Task: estimate the transition-state theory on rev-vdW-DF2//r²SCAN+rVV10 result for the etch step (*O)(*Si)(*SiH)SiH + HCl(g) → (*O)(*SiH)SiHCl + *SiH (HCl breaking the Si-Si back bond; O inserted in one of its back bonds) on Si(100)-(2×1):H with one H per dimer atom (1.18 nm² slab model) (remark: r2SCAN+rVV10 missed its lab check on barriers).
Answer: log10 of the forward rate per vacant site (s⁻¹) from the gas at a reactant partial pressure of 1 Torr and 25 °C -17.4, log10 of the forward rate per vacant site (s⁻¹) from the gas at a reactant partial pressure of 1 Torr and 250 °C -8.7, log10 of the forward rate per vacant site (s⁻¹) from the gas at a reactant partial pressure of 1 Torr and 600 °C -4.0, log base 10 of the per-second reaction rate constant of the adsorbed species at 25 °C -10.7 and log base 10 of the per-second reaction rate constant of the adsorbed species at 250 °C -1.1

Task: estimate the transition-state theory on ωB97M-V//r²SCAN+rVV10 result for the etch step (*Si)2(*SiH)GeH + H2O(g) → (*Si)(*SiH)GeH(OH) + *SiH (H2O breaking the Ge-Si back bond) on Si$_{0.5}$Ge$_{0.5}$(100)(2×1) with one H per dimer atom (1.22 nm² cell, Ge site starting with one 1.54 Å bond to H and 2.40, 2.41 and 2.44 Å bonds to Si) (remark: r2SCAN+rVV10 missed its lab check on barriers; one random arrangement of the alloy).
Answer: base-10 logarithm of the forward rate per unoccupied site in s⁻¹, from the gas at 1 Torr, 25 °C -26.6, base-10 logarithm of the forward rate per unoccupied site in s⁻¹, from the gas at 1 Torr, 250 °C -14.2, base-10 logarithm of the forward rate per unoccupied site in s⁻¹, from the gas at 1 Torr, 600 °C -7.5, log10 of the kinetic constant in s⁻¹ for the adsorbed molecule passing over the barrier at 25 °C -21.0 and log10 of the kinetic constant in s⁻¹ for the adsorbed molecule passing over the barrier at 250 °C -7.2

Q: What does transition-state theory on ωB97M-V//r²SCAN+rVV10 with a CCSD(T) cluster correction give for the reaction O-SiH(NMe2)2* + N2O → O-Si(NMe2)2(OH)* + N2 (oxidant's insertion; following O-H* + SiH(NMe2)3 → O-SiH(NMe2)2* + HNMe2; the grafted Si is bonded to one O of the surface) on hydroxylated (101) surface of α-cristobalite SiO$_{2}$, 4.9 OH nm⁻², all single silanols (lateral cell area of 1.63 nm²) (remark: not checked against measurements)?
A: The log10 of the rate in s⁻¹ per unoccupied site for gas-phase reactant at 1 Torr crossing the barrier at 100 °C is -22.2, the log10 of the rate in s⁻¹ per unoccupied site for gas-phase reactant at 1 Torr crossing the barrier at 200 °C is -16.8, the log10 of the rate in s⁻¹ per unoccupied site for gas-phase reactant at 1 Torr crossing the barrier at 300 °C is -13.3, the log10 of the rate in s⁻¹ per unoccupied site for gas-phase reactant at 1 Torr crossing the barrier at 400 °C is -10.7, the log10[k(100 °C)/s⁻¹], starting from the adsorbed state is -17.0 and the log10[k(200 °C)/s⁻¹], starting from the adsorbed state is -10.8.